Simulation summary

We ran one-shot HSE06 on r²SCAN+rVV10 orbitals and geometries on a free-standing (100) slab of monoclinic (P21/c) Hf0.5Zr0.5O2 with 6 cation layers (Hf planes alternating with Zr planes, each surface with 2 excess O bound as peroxo species per 27 Å² cell) (remark: not checked against measurements) and found that its surface energy (mean of both faces, relative to the crystal and free O2 at 0 K) is 2.19 J/m2, its energy relative to the bulk monoclinic (P21/c) phase and free O2 at 0 K is 625.4 meV per cation, its energy change from the bare film (per O added as a peroxide, taking up O2, negative if favorable) is 0.405 eV and its change in ionisation energy from the bare film (from the bulk band edge, mean of both faces) is 1.38 eV.

We ran r²SCAN on r²SCAN+rVV10 geometries on a free-standing (001) slab of monoclinic (P21/c) HfO2 with 8 cation layers (clean slab with optimized in-plane lattice vectors, areas as cleaved) (remark: not checked against measurements) and found that its surface energy (mean of both faces) is 1.63 J/m2, its energy relative to the bulk monoclinic (P21/c) phase is 335.8 meV per cation and its magnitude of the difference between its faces' vacuum levels is 0.00 eV.